Calculated properties

## rhombohedral CsUBr6 (No. 166)
r2SCAN+U results
effective mass of electrons: 5.00 m_0